Calculated properties

When a V_Si^× center in tetragonal MnCr5Si2 (space group P-4m2) (32-site supercell) is calculated with HSE06 hybrid DFT, the electronic DOS in a window of about ±0.4 eV centered on the Fermi energy is 0.524 states/eV per atom. When a Bi_Se center (site 2 of 2) in hexagonal niobium(IV) selenide (space group P63/mmc) (sublattice concentration 1/32) is calculated with GFN1-xTB (tight binding) (remark: doubtful: the cells may differ in a second way, such as a distortion that only some of them made, so their differences needn't come from the stated change), the electronic DOS in a window of about ±0.4 eV centered on the Fermi energy is 0.989 states/eV per atom. When cubic zinc diselenide (space group Fm-3m) is calculated with r2SCAN meta-GGA, the electronic DOS in a window of about ±0.4 eV centered on the Fermi energy is 0.582 states/eV per atom. We ran r²SCAN+SOC on a Fe_Ru center in orthorhombic ruthenium monoboride (space group Immm) (doped with 25% iron) and found that its electronic DOS in a window of about ±0.4 eV centered on the Fermi energy is 0.376 states/eV per atom. We ran r2SCAN meta-GGA on Mn4N3 (space group I4/mmm) and found that its electronic DOS in a window of about ±0.4 eV centered on the Fermi energy is 0.372 states/eV per atom, its spin polarisation near the Fermi level is 45.86 % and its largest atomic spin magnetic moment is 3.482 Bohr magnetons. When a Ta_Sc center (10-fold site) in monoclinic FeSc3Si3 (space group C2/m) (sublattice concentration 1/18) is calculated with HSE06 hybrid DFT, the electronic DOS in a window of about ±0.4 eV centered on the Fermi energy is 0.379 states/eV per atom. We ran DFT (PBEsol) on a V_Hf^× center in hexagonal Zr5HfN6 (space group P-6m2) (48-site supercell) and found that its electronic DOS in a window of about ±0.4 eV centered on the Fermi energy is 0.265 states/eV per atom. When a Sb_Se center (site 6 of 6) in trigonal Mo2TiSe6 (space group P3m1) (sublattice concentration 1/24) is calculated with HISS, the electronic DOS in a window of about ±0.4 eV centered on the Fermi energy is 0.173 states/eV per atom. We ran rMS-RPBEl on Ir substituting for Co in Heusler TiCo2Al (space group Fm-3m) (1 in 16) and found that its electronic DOS in a window of about ±0.4 eV centered on the Fermi energy is 0.339 states/eV per atom, its spin polarisation near the Fermi level is 95.34 %, its net μ_spin per cell is 8 Bohr magnetons and its largest atomic spin magnetic moment is 0.835 Bohr magnetons. We ran DFT (PBEsol) on a Ga_B center in cubic Ni6Sc2B (space group Fm-3m) (sublattice concentration 1/4) (remark: doubtful: the average over energy may be far from the value at the Fermi level itself, and can even change the other way) and found that its electronic DOS in a window of about ±0.4 eV centered on the Fermi energy is 0.508 states/eV per atom. We ran r²SCAN-L on a V_La^× center in tetragonal Sn6LaMg (space group P4/mmm) (32-site supercell) and found that its electronic DOS in a window of about ±0.4 eV centered on the Fermi energy is 0.474 states/eV per atom. When Pb substituting for Ni in HfNi2Si2 (space group I4/mmm) (25% Pb) is calculated with r2SCAN meta-GGA, the electronic DOS in a window of about ±0.4 eV centered on the Fermi energy is 0.332 states/eV per atom. We ran r2SCAN meta-GGA on orthorhombic Al12Cu3Ag (space group Fmmm) and found that its electronic DOS in a window of about ±0.4 eV centered on the Fermi energy is 0.274 states/eV per atom. When a Fe_Mn center (15-fold site) in hexagonal Mn5Si3 (space group P63/mcm) (sublattice concentration 1/20) is calculated with HSE06 hybrid DFT, the electronic DOS in a window of about ±0.4 eV centered on the Fermi energy is 0.254 states/eV per atom. We ran DFT-LDA on a V_Zr^× center (site 2 of 2) in rhombohedral Zr4ScSe8 (space group R-3m) (26-site supercell) and found that its electronic DOS in a window of about ±0.4 eV centered on the Fermi energy is 0.409 states/eV per atom. When a H_i^× center in orthorhombic Au3Pd (space group Pmm2) (32-site supercell) is calculated with r²SCAN+SOC, the electronic DOS in a window of about ±0.4 eV centered on the Fermi energy is 0.327 states/eV per atom. When 4H(b)-tantalum(IV) selenide is calculated with r²SCAN+rVV10, the electronic DOS in a window of about ±0.4 eV centered on the Fermi energy is 0.530 states/eV per atom. When α-tungsten diphosphide is calculated with r²SCAN+SOC, the electronic DOS in a window of about ±0.4 eV centered on the Fermi energy is 0.298 states/eV per atom. We ran HISS on an Au_Ni center in monoclinic Zr2Ni2Ge3 (space group P21/m) (sublattice concentration 1/8) and found that its electronic DOS in a window of about ±0.4 eV centered on the Fermi energy is 0.274 states/eV per atom. When a Cr_Ru center in hexagonal Ru2ZrBa3O9 (space group P63/mmc) (sublattice concentration 1/4) is calculated with MS0, the electronic DOS in a window of about ±0.4 eV centered on the Fermi energy is 0.403 states/eV per atom, the spin polarisation near the Fermi level is 3.92 %, the net μ_spin per cell is 2.183 Bohr magnetons and the largest atomic spin magnetic moment is 2.461 Bohr magnetons. When a neutral S-on-Sn antisite (next to 4 S and 2 Se) in Sn4S3Se4Te (space group Pm) (24-atom cell) is calculated with rVV10, the electronic DOS in a window of about ±0.4 eV centered on the Fermi energy is 0.222 states/eV per atom. We ran r²SCAN+rVV10 on cubic NiCo7 (space group Fm-3m) and found that its electronic DOS in a window of about ±0.4 eV centered on the Fermi energy is 0.864 states/eV per atom, its spin polarisation near the Fermi level is -70.60 % and its largest atomic spin magnetic moment is 1.944 Bohr magnetons. When a Ga_Cu center (site 1 of 2) in orthorhombic AlCu3 (space group Pmmn) (sublattice concentration 1/24) is calculated with DFT (PBEsol), the electronic DOS in a window of about ±0.4 eV centered on the Fermi energy is 0.299 states/eV per atom. When a B_C center in antiperovskite SnCo3C (space group Pm-3m) (sublattice concentration 1/7) is calculated with r2SCAN meta-GGA, the electronic DOS in a window of about ±0.4 eV centered on the Fermi energy is 0.442 states/eV per atom, the spin polarisation near the Fermi level is -31.47 %, the net μ_spin per cell is 20.34 Bohr magnetons and the largest atomic spin magnetic moment is 1.023 Bohr magnetons. When AgCu2Al (space group Pm) is calculated with DFT (PBEsol), the electronic DOS in a window of about ±0.4 eV centered on the Fermi energy is 0.282 states/eV per atom. When a Ta_Mo^× center in orthorhombic MoTa7 (space group Pmmm) (32-site supercell) is calculated with HSE06 hybrid DFT, the electronic DOS in a window of about ±0.4 eV centered on the Fermi energy is 0.961 states/eV per atom. When a Si_Sn^× center (next to 4 Sn) in monoclinic ordered Si0.5Sn0.5 (space group P2/m) (24-site supercell) is calculated with DFT-LDA, the electronic DOS in a window of about ±0.4 eV centered on the Fermi energy is 0.133 states/eV per atom. We ran r2SCAN meta-GGA on a Se_Te center (site 2 of 2) in monoclinic La6GeTe3S2 (space group C2/m) (sublattice concentration 1/9) and found that its electronic DOS in a window of about ±0.4 eV centered on the Fermi energy is 0.458 states/eV per atom. When a neutral Ni-on-Ce antisite in CeNiZn (space group P-62m) (27-atom cell) is calculated with DFT (PBEsol), the electronic DOS in a window of about ±0.4 eV centered on the Fermi energy is 2.163 states/eV per atom. We ran r²SCAN+rVV10 on a Pd_i^× center in monoclinic Nb2PdS6 (space group C2/m) (27-site supercell) and found that its electronic DOS in a window of about ±0.4 eV centered on the Fermi energy is 0.234 states/eV per atom. When a neutral Sr vacancy in SrMg2Zn2In2 (space group R-3m) (49-atom cell) is calculated with r²SCAN+SOC, the electronic DOS in a window of about ±0.4 eV centered on the Fermi energy is 0.286 states/eV per atom. When a Ru_In^× center (14-fold site) in cubic In3RuY (space group Pm-3m) (30-site supercell) is calculated with r2SCAN meta-GGA, the electronic DOS in a window of about ±0.4 eV centered on the Fermi energy is 0.585 states/eV per atom.